Be<sub>2</sub>MgS<sub>3</sub> (Imm2, No. 44), temperature: 300, grain: 20; r2SCAN; lattice thermal conductivity along c at 300 K by the Boltzmann equation in r2SCAN: 29.71 W/(m K)
BRh<sub>6</sub>Zr<sub>2</sub> (Fm-3m, No. 225); r2SCAN; energy of formation: -0.88 eV/atom
BiBrDyNdO<sub>4</sub> (P4mm, No. 99); HSE06; energy of formation: -2.67 eV/atom
O<sub>4</sub>RhScSr (Pnma, No. 62); r2SCAN; density: 5.92 g/cm³; energy above competing phases: 34 meV/atom; cohesive energy: 5.84 eV/atom
Ge<sub>6</sub>K<sub>7</sub>NaSn<sub>2</sub> (Pa-3, No. 205), temperature: 300; Boltzmann equation in PET-MAD, on a structure that the potential relaxed and DFT didn't; mean lattice thermal conductivity at 300 K by the Boltzmann equation in a learned potential: 0.20 W/(m K); lattice thermal conductivity in its best direction at 300 K by the Boltzmann equation in a learned potential: 0.20 W/(m K); lattice thermal conductivity in its worst direction at 300 K by the Boltzmann equation in a learned potential: 0.20 W/(m K); ratio of the best direction's lattice thermal conductivity to the worst's at 300 K by the Boltzmann equation in a learned potential: 1.00; mean lattice thermal conductivity with one isotope of each element at 300 K by the Boltzmann equation in a learned potential: 0.20 W/(m K); mean width of the phonons, as a share of their frequency, at 300 K by the Boltzmann equation in a learned potential: 7.49 %
ilmenite-type ZnSiO3 (R-3); G0W0 with spin-orbit coupling; computed band gap: 6.88 eV
Re<sub>3</sub>RuY<sub>2</sub> (P6<sub>3</sub>/mmc, No. 194); r2SCAN; bulk modulus: 202 GPa
Al<sub>3</sub>Cs<sub>3</sub>O<sub>16</sub>SiTi<sub>4</sub> (P-42m, No. 111); G0W0 with spin-orbit coupling; computed band gap: 7.15 eV
HgTiO3 (R3c); r2SCAN; density: 8.53 g/cm³; energy above competing phases: 72 meV/atom; cohesive energy: 4.80 eV/atom
BaS<sub>8</sub> (P2/c, No. 13); r2SCAN; shear modulus: 5 GPa; Young's modulus: 14 GPa
Ga<sub>2</sub>LiPd (Fm-3m, No. 225); PBEsol; phonon-limited resistivity at 300 K along the best direction: 9.95 μΩ cm; ratio of the highest to the lowest resistivity by direction: 1.00; phonon-limited resistivity at 77 K by Ziman's formula: 1.88 μΩ cm; rise of the phonon-limited resistivity with temperature at 300 K: 0.355 % per K; Drude lifetime of the electrons at 300 K: 9.7 fs; plasma energy in PBEsol: 7.14 eV
AuGa<sub>6</sub>Y (P4/mmm, No. 123); r2SCAN; net moment: 0.00 μB/atom
Mn2Al (I4/mmm); r2SCAN; largest atomic moment: 3.12 μB; magnetisation: 0.00 T; size of the spin polarisation at Fermi level: 0.00 %; lead of parallel spins over the best other order: -41 meV per magnetic atom
N<sub>21</sub>Nb<sub>15</sub>Si<sub>4</sub> (P-6m2, No. 187); r2SCAN; density: 6.93 g/cm³; energy above competing phases: 40 meV/atom; cohesive energy: 6.67 eV/atom; states at Fermi level: 0.19 per eV per atom
Sr6YAl(BO3)6 (R-3), carriers: electrons; HSE06 with spin-orbit coupling where it matters; mean electron mass: 0.52 m_e
V2Si2O7 (P-31m); r2SCAN+U; energy of formation: -2.83 eV/atom
ZnCl<sub>2</sub> (zinc chloride) (Ibam, No. 72); HSE06+D3; computed band gap: 5.68 eV
Ge<sub>3</sub>VY (P6<sub>3</sub>/mmc, No. 194); r2SCAN; density: 6.42 g/cm³; energy above competing phases: 31 meV/atom; cohesive energy: 4.60 eV/atom; states at Fermi level: 0.16 per eV per atom
Cs2RbH3 (P-3m1); r2SCAN; bulk modulus: 10 GPa
AlGaLi<sub>2</sub>Si<sub>2</sub> (P-4m2, No. 115); Meep, on r2SCAN with the gap of HSE06; wire-grid extinction ratio at 365 nm: 52.1 dB; wire-grid transmittance at 365 nm: 51 %
BeCl<sub>18</sub>Li<sub>16</sub> (C222, No. 21); an optimally tuned hybrid; computed band gap: 9.69 eV
BaAu2SiTe4 (I222); r2SCAN+rVV10; net moment: 0.00 μB/atom
Ga<sub>3</sub>InS<sub>4</sub> (P2<sub>1</sub>/m, No. 11), (20-1) face; r2SCAN+rVV10; ionization energy: 5.62 eV
GeW<sub>3</sub> (Pm-3n, No. 223); r2SCAN; density: 16.96 g/cm³; energy above competing phases: 176 meV/atom; cohesive energy: 6.77 eV/atom; states at Fermi level: 0.41 per eV per atom